Calculations on SnInAg in F-43m, No. 216 (on the lattice of CuInSn) with HSE06 yield a computed energy band gap of 0.0 eV.
With HSE06, we obtain for W2Si in P-31m a computed energy band gap of 0.0 eV.
Calculations on MgPdCs2Br6 in I4/mmm, No. 139 with r²SCAN yield a computed energy band gap of 0.8 eV.
With HISS, we obtain for Al2PtCo3Ir2 in Pmmm, No. 47 (+0.5% biaxial strain in the (001) plane) a computed energy band gap of 0.0 eV.